At the PBE0-D3(BJ) level, gaseous WOI3 shows a central W to ligand I bond distance of 2.599 Å, a central W to ligand O bond distance of 1.668 Å, a partial charge on the central W from intrinsic atomic orbitals of 1.06 e and a central-atom W net charge from Bader charge analysis of 1.86 e.
According to PBE0-D3(BJ), gaseous WI has a distance from the central W to the ligand I atom of 2.604 Å, a q(W) of the central atom, IAO of 0.34 e and a central-atom W charge from Bader charge analysis of 0.46 e.
At the ωB97X-D3(BJ) level, the gas-phase protolysis WOCl4 + HI → WOCl3I + HCl shows a r_W–I (new bond in product 1) of 2.62 Å, a MBO(W–I) for the new bond in the first product of 1.12, a net atomic charge of W in the first product by Hirshfeld partitioning of 0.63 e, a newly formed H–Cl bond distance in product 2 of 1.28 Å and a H–Cl Mayer bond order in the second product (new bond) of 0.99.